Computed values

We ran HSE06 hybrid DFT on KNaCdO2 (C2/m) and found that its calculated band gap is 2.2 eV. When C12H18BrN4O3Re (P-1) is calculated with HSE06 hybrid DFT, the calculated band gap is 4.8 eV.